{"formula": "orthorhombic Ag3Ca2Ge4Mn", "sg": "C222", "xc": "DFT-r2SCAN", "average distance d_avg from Mn to the 4 nearest atoms [Å]": 2.557}
{"formula": "monoclinic MnO6PdSr4", "sg": "C2/m", "xc": "DFT-r2SCAN", "average distance d_avg from Mn to the 4 nearest atoms [Å]": 1.916, "average distance d_avg from Pd to the 4 nearest atoms [Å]": 2.078}